Computed values

DFT-r2SCAN run on Sr2Ni2Cu15 (R-3m) finished: L* value = 83, CIE a* = 0.00, CIELAB yellow-blue coordinate b* = 4, metric chroma C*ab = 4
r2SCAN+rVV10 run on KAgZnS2 (Cmme) finished: E_hull = 32 meV per atom, cohesion energy = 3.24 eV per atom, mass per unit volume = 3.90 g/cm3
r2SCAN+rVV10 run on ZnMnBaP (#129) finished: bare intraband plasma frequency ħω_p = 2.51 eV, smallest principal value of unscreened ħω_p = 1.24 eV, energy of the lowest plasmon mode = 11.09 eV, fraction of incident sunlight absorbed by an opaque specimen = 51 %, visible light transmittance of a 10 nm film = 46 %, width of the photon-energy range with hyperbolic dispersion = 0.00 eV
r2SCAN shifted to the HSE06 gap run on Ge(PO4)F (Pnma) finished: a-axis refractive index at 589 nm = 1.63, refractive index nb at 589 nm = 1.67, RI at 589 nm (along c) = 1.66